First-principles data

* m-HfO2, Zr dopant on a Hf site, charge -1, spin 1/2, about C1 symmetry, nucleus: O with 3 Hf at 2.12 to 2.24 Å and 1 Zr at 2.25 Å, 2.25 Å from the atom with the most spin: PBEsol on HSE06 geometries isotropic ¹⁷O hyperfine coupling a 1.65 MHz, axial ¹⁷O hyperfine coupling b (A∥ = a + 2b) -5.01 MHz, net spin on the atom (in its Voronoi cell) 0.064 electrons
* Ni(CH2CHCH2)(CH2CCH2)* on the Ni-terminated δ-Ni2Si(100) surface (axes b < a < c): r2SCAN+rVV10//rev-vdW-DF2 (remark: the same calculation in rev-vdW-DF2 missed its lab check) formation energy (against Ni(s), CH4(g) and H2(g)) 5.45 eV
* otherwise H-covered Si(001)-2×1 with rebonded SB steps, reaction GeCl2(g) → GeCl2* (addition to dangling bonds; the Ge atom bridges the two sites) at two neighbouring rebonded atoms at a step's foot (bare Si and bare Si), 4.73 nm² cell: RPBE//r2SCAN+rVV10 (remark: r2SCAN+rVV10 missed its lab check on barriers; no saddle was found; other bonds change too) activation barrier (from the adsorbed state) 0.51 eV
* non-crystalline In–Ga–Zn oxide with [In]:[Ga]:[Zn] = 1:2:1, Ga atom (bonded to 4 O; to 5 O without the defect; 2.19 Å from the defect) at an O vacancy holding two H (charge +2; as one H on metal and a hydroxyl; the missing O was bonded to 1 In, 2 Ga and 1 Zn; nearest metals Ga at 1.7 Å, Ga at 2.2 Å, In at 2.4 Å, Zn at 2.5 Å and Zn at 3.6 Å): DFT-r2SCAN (remark: such values missed their lab check; a learned potential made the glass; the sign means little, as η is near 1) quadrupole coupling C_Q of ⁷¹Ga 18.6 MHz, field-gradient asymmetry η 0.99
* gas-phase abstraction Ru(EtCp)(dmpd) + OH → Ru(CH3C(CH2)CHC(CH2)CH2)(EtCp) + H2O, dmpd: 2,4-dimethylpentadienyl: ωB97X-D3(BJ) C-H distance (reacting bond in the first reactant) 1.10 Å, C-H Mayer bond order (reacting bond in the first reactant) 0.96, Hirshfeld charge on the Ru in the first reactant 0.34 e, Hirshfeld charge on the C at the reaction site in the first reactant -0.11 e
* third transition state in the aqueous cleavage of the Sn-N bond of Sn(OH)3-NHSn(OH)3 (a cluster model of the oxidised surface of a nitride of Sn) by HF2⁻, 3 further explicit waters, etchant at 1 mol/L, a path on which the metal first binds the new group; at this point: Sn-N breaks: B3LYP-D4/C-PCM Sn-N distance (bond to the leaving group) 3.672 Å, magnitude of the imaginary frequency 50 cm-1
* Ru(0001) with one hcp-bound O atom per four top-layer Ru atoms (2×2 periodicity), surface Ru atom (bonded to H and 9 Ru, and to C of the adsorbate; 1.2 Å below the adsorbate-free surface's top heavy atom) beside intact adsorbed CH3, coverage = 0.99/nm2: r2SCAN on r2SCAN+rVV10 geometries Bader charge of Ru (ground state) 0.08 e, Bader charge of Ru (with the core hole, counting its charge) -0.21 e
* monolayer MoS2, with one top S in 16 missing, etch step HCl(g) → Cl (on 1 Mo) + H (on 2 Mo) (HCl splitting its H-Cl bond, starting over Mo and S), 1.40 nm² cell: RPBE//r2SCAN+rVV10 (remark: not checked against measurements) adsorption energy before reaction (negative if bound) 0.11 eV, reaction energy (from the separated reactants to the product) 0.77 eV
* transfer of HN(CH3)2 from adsorbed Ta(HN(CH3)2)(NH) onto the N-terminated ε-TaN(10-11) surface to leave adsorbed Ta(NH): optB88-vdW//rev-vdW-DF2 (remark: the same calculation in rev-vdW-DF2 missed its lab check; the barrier may be too low, as DFT didn't follow the whole path; the barrier may be far too high, as the path may not begin at the reactant's lowest pose) activation barrier from the adsorbed reactant 1.16 eV
* gaseous VCl3(NHtBu): PBE0-D3(BJ) V-Cl distance (centre to ligand) 2.154 Å, V-N distance (centre to ligand) 1.783 Å, intrinsic atomic orbital charge on the central V 1.20 e, Bader charge on the central V 1.89 e
* Ge(111), with one Cl on each top Ge atom, etch step (*Ge)3GeCl + H2O(g) + H2O(g) → (*Ge)3Ge(OH) + HCl(g) + H2O(g) (H2O replacing Cl, with a second H2O as the proton's relay), 1.25 nm² cell: RPBE//r2SCAN+rVV10 (remark: not checked against measurements) co-adsorption energy of both molecules before reaction (negative if bound) -0.05 eV, reaction energy (from the separated reactants to the separated products) 0.44 eV, reaction energy (from the separated reactants to the adsorbed products, before desorption) 0.25 eV, desorption energy of both gaseous products 0.19 eV
* the gas-phase dissociative electron attachment e⁻ + Si(SiH3)Cl → Si(SiH3) + Cl⁻: B2GP-PLYP-D3(BJ)//ωB97X-D3(BJ) (remark: not checked against measurements) thermochemical threshold energy at 0 K 0.75 eV
* NHN adsorbed on the Mo/N-terminated (001) surface of β-Mo2N: RPBE//rev-vdW-DF2 (remark: the same calculation in rev-vdW-DF2 missed its lab check) formation energy (against NH3(g) and H2(g)) 0.97 eV
* uncovered (110) face of tungsten, B atom (bonded to 4 H and B, and to 2 W of the surface) of intact adsorbed B2H6, coverage = 0.88/nm2: RPBE ΔSCF on r2SCAN+rVV10 geometries (remark: its lab check passed, but had no case like this; partly dissociated, with a bond stretched by over 18%; at best metastable, as a reacted form is lower) core-level B 1s binding energy (from the Fermi level, calibrated to one measured line) 190.71 eV
* TaC (B1) Σ3(110)/(114)[1-10] ATGB: DFT-r2SCAN (remark: not checked against measurements; the cut leaves faces that lie above the crystal's plain ones) work of separation 4.91 J/m²
* a-HfO2 on a-SiO2, Si atom (bonded to 1 H at 1.59 Å and 4 O at 1.64 to 1.81 Å; bonded to the added H; 2.4 Å into the amorphous SiO2 from the interface) at interstitial H (charge -1; 0.9 Å into the amorphous SiO2 from the interface) in a stack: PBEsol ΔSCF on HSE06 geometries (remark: atoms' shifts narrowly missed their lab check; one small model of the interface; the frozen core made Si's shifts 12% too large in test molecules) final-state (screening) part of the Si 2p shift (relative to the same atom without the defect) -0.21 eV
* HF/Si0.5Ge0.5(100) with OH bonded to the dimer Si and H bonded to the dimer Ge, alternating from side to side along the row, coverage 0.82 × 10¹⁴ cm⁻², molecular state: HSE06-D3//r2SCAN+rVV10 (remark: not checked against measurements; one random arrangement of the alloy) adsorption energy (negative if bound) -0.66 eV
* low-cristobalite SiO2(101) with 4.9 single silanol groups per square nanometre, reaction O-SiH(NMe2)2* → O-SiH2(NMe2)* + MeN=CH2 (β-hydride elimination; following O-H* + SiH(NMe2)3 → O-SiH(NMe2)2* + HNMe2; the grafted Si is bonded to one O of the surface), A = 1.63 nm² per surface cell: RPBE//r2SCAN+rVV10 (remark: not checked against measurements) reaction energy (to the separated products) 1.46 eV, reaction energy (to the separated products, at the best site found) 1.26 eV, reaction energy (to the adsorbed products, before desorption) 1.27 eV, desorption energy of the gaseous product 0.19 eV
* hexagonal Co (P6_3/mmc), palladium on the cobalt site at the prism-plane a-type edge dislocation, Burgers vector b = 1/3⟨11-20⟩, dislocation line ∥ [0001], glide plane (1-100), defect spacing along the line 8.2 Å: RPBE distance from Pd to its nearest atom (in the bulk) 2.56 Å, Löwdin charge of Pd (in the bulk) 0.00 e, Hirshfeld moment of Pd (in the bulk) 0.31 μB
* amorphous WO3 with an OH density of 4.1 nm⁻², as a model of native W oxide, MoO2Br2 adsorbed, A = 1.46 nm² per cell: transition-state theory on rev-vdW-DF2//r2SCAN+rVV10 (remark: not checked against measurements; one patch of a glass that a learned potential made) Arrhenius activation energy of molecular desorption (250 °C) 0.47 eV, log10 of the rate constant of molecular desorption in s⁻¹ (150 °C) 11.6, log10 of the rate constant of molecular desorption in s⁻¹ (250 °C) 12.7
* the reaction CH3CHO* → CH3CO* + H* on Si-terminated CoSi2(111): optB88-vdW//rev-vdW-DF2 (remark: not checked against measurements) reaction energy (each species adsorbed separately) -0.09 eV
* NaMo6Se8 (R-3), r2SCAN structure: HSE06 + Boltzmann transport with a constant relaxation time (remark: the same calculation in r2SCAN missed its lab check on Hall coefficients for a constant mean free path) ordinary weak-field Hall coefficient at 295 K (negative if electron-like) (field along a) 24.0 ×10⁻¹⁰ m³/C, ordinary weak-field Hall coefficient at 295 K (negative if electron-like) (field along c) 21.5 ×10⁻¹⁰ m³/C, ordinary weak-field Hall coefficient at 295 K (negative if electron-like) (averaged over directions) 23.1 ×10⁻¹⁰ m³/C
* glassy InGaZnO4, O atom (bonded to 2 Ga and 1 Zn; 3.91 Å from the defect) at interstitial H (charge -1; as H on metal; nearest metals In at 1.9 Å, In at 2.0 Å, Zn at 3.3 Å, Zn at 3.3 Å and Ga at 3.3 Å): DFT-r2SCAN (remark: such values missed their lab check; a learned potential made the glass; usually not the lowest form at this charge) quadrupole coupling C_Q of ¹⁷O 5.65 MHz, field-gradient asymmetry η 0.53
* AlN (10-10) surface, bare before adsorption, with 19.4 × 10¹⁴ H atoms/cm² adsorbed, surface area of 0.93 nm² per cell: r2SCAN+rVV10 (remark: a rebuilt layer, which a real surface needn't reach; from a provisional projection) mean ICOHP of the intact back bonds to Al before the modification (lifted surface N bonded to 2 H of the added atoms) -7.38 eV, mean ICOHP of the intact back bonds to Al after the modification (lifted surface N bonded to 2 H of the added atoms) -5.66 eV